Q: What does r²SCAN give for KLiSnN2 in P-4m2 (+1% isotropic strain within the (100) plane)?
A: The effective mass of electrons is 0.21 m0.

Task: estimate the GGA-PBE result for CaB2PtO6 in R-3 (remark: doubtful).
Answer: effective mass of electrons 2.83 m0

Q: What does GGA-PBEsol give for PbZrO3 in Pnma (+2% axial strain in the [010] direction)?
A: The effective mass of electrons is 0.41 m0.

Q: What does PBE+D3(BJ) give for ZrSnS3Se in P3m1 (-1.5% uniaxial strain along [1-100]) (remark: doubtful: the gap is so narrow that the bands may be inverted)?
A: The effective mass of electrons is 0.44 m0.

Q: What does r²SCAN give for rock-salt SrTe in Fm-3m (+1.6% biaxial strain in the (001) plane) (remark: doubtful)?
A: The effective mass of electrons is 0.37 m0.

Q: What does WC give for CaSrTi2O6 in P4mm (remark: doubtful)?
A: The effective mass of electrons is 0.56 m0.

Task: estimate the GGA-PBEsol result for cubic perovskite LaAlO3 (biaxially strained by +4.5% in the (111) plane, cell otherwise fixed).
Answer: effective mass of electrons 0.63 m0

Q: What does DFT-LDA give for BaPbZr2O6 in P4/mmm (-1% isotropic strain within the (001) plane)?
A: The effective mass of electrons is 0.87 m0.

Q: What does r²SCAN give for HfSi2N4 in Cc (-3.6% uniaxial strain along [100])?
A: The effective mass of electrons is 0.55 m0.

Task: estimate the optB88-vdW result for SrMg2SnH8 in P-3m1.
Answer: effective mass of electrons 0.38 m0

Task: estimate the GGA-PBEsol result for Al8P7As in Cm (lattice parameters set to Ga8P7As values) (remark: doubtful).
Answer: effective mass of electrons 0.20 m0

Q: What does DFT-LDA give for orthorhombic ZnSiN2 in Pna21 (-3% uniaxial strain along [001])?
A: The effective mass of electrons is 0.37 m0.

Q: What does vdW-DF-cx give for InGa3S4 in P3m1 (+1% isotropic strain within the (0001) plane)?
A: The effective mass of electrons is 0.18 m0.

Q: What does r²SCAN give for ScPb2NbO6 in Amm2 (remark: doubtful)?
A: The effective mass of electrons is 0.98 m0.

Measurements on KTaO3 (perovskite, Pm-3m) find an electron mass of 0.69 m_e.
Task: estimate the r²SCAN result for KTaO3 in Pnma.
Answer: effective mass of electrons 0.92 m0

Q: What does DFT-LDA give for Na3TaNb2O9 in Cmmm (remark: doubtful)?
A: The effective mass of electrons is 0.38 m0.

Q: What does r2SCAN+rVV10 give for ScBaPI2 in P-6m2 (at 6 GPa)?
A: The effective mass of electrons is 1.03 m0.

Q: What does GGA-PBE give for Ge5HfN8 in I-4?
A: The effective mass of electrons is 0.20 m0.

Q: What does GGA-PBEsol give for ScInN2 in C2/m (-0.5% isotropic strain within the (001) plane)?
A: The effective mass of electrons is 0.43 m0.

Q: What does WC give for InGaAl2O6 in R3 (at a pressure of 2.5 GPa)?
A: The effective mass of electrons is 0.29 m0.

Q: What does DFT-LDA give for YGe2TaO6 in Fm-3m?
A: The effective mass of electrons is 0.28 m0.

Task: estimate the GGA-PBEsol result for double perovskite Ca2TiSiO6 (biaxially strained by +4.5% in the (001) plane, cell otherwise fixed).
Answer: effective mass of electrons 1.14 m0

Q: What does DFT-LDA give for LiF in Fm-3m (at a pressure of 20 GPa)?
A: The effective mass of electrons is 1.18 m0.

Task: estimate the GFN1-xTB (tight binding) result for PbSi9 in I-4 (remark: doubtful: the gap is so narrow that the bands may be inverted).
Answer: effective mass of electrons 0.66 m0